| Crystal | Space group | Method | Cell volume per atom [Å³/atom] |
|---|---|---|---|
| monoclinic RhAlBr6 | C2 | rVV10 | 27.0 |
| orthorhombic Sc2SnN | Immm | HSE06 | 20.0 |
| CdMg2Zn2Se5 | R3m | SevenNet-l3i5 (machine-learned potential) | 26.2 |
| cubic LiRh2Ge | Fm-3m | PBEsol | 12.4 |
| hexagonal MgAu6In | P-6m2 | HSE06 | 17.9 |
| trigonal GaAl2PSb2 | P3m1 | PET-OMAD-S (machine-learned potential) | 26.0 |
| trigonal Hg4OTe3 | P3m1 | PBEsol | 30.0 |
| MoNi2Al | P63/mmc | WC | 12.8 |
| tetragonal La2CuGaAl6 | P4mm | WC | 19.7 |
| tetragonal CaAgSi3 | I4mm | optB86b-vdW | 18.7 |
| tetragonal Al2PN | P4/mmm | PBEsol | 12.4 |
| orthorhombic Al4BSb5 | Imm2 | r2SCAN+rVV10 | 26.7 |